DFT results

1. Hg7Zn8MnSe8S8 (space group R3m, #160): r²SCAN+rVV10 average volume per atom 23.7 Å³/atom
2. La7Ni8InO16(O2)8 (space group P1): r²SCAN+U magnetization M 0.00 μB/atom
3. Sc2Tc3Ge (space group P63/mmc, #194): DFT (r2SCAN) calculated density 7.55 g/cm³, energy above the convex hull of competing phases 37 meV atom⁻¹, cohesive energy E_c 5.58 eV/atom, DOS(E_F) 0.57 per eV per atom
4. MgB12 (space group Fm-3m, #225): hybrid DFT (HSE06) theoretical smallest valence-to-conduction band separation at the same k-point 1.91 eV